Fe on Ga's site with added H near the interface of Si3N4 on the polar faces of GaN, distance from interface 1 3.2 Å, within GaN, (0001) Ga-face in contact with Si₃N₄; r2SCAN meta-GGA (remark: one site in one model; its depth differs with its charge; not checked against measurements); Eb (positive = bound) vs. H_i at 4.9 Å depth in GaN, EF = (EV + EC)/2 of GaN 0.26 eV; Eb (positive = bound) vs. H_i at 4.9 Å depth in GaN, EF = E_CBM of GaN 1.30 eV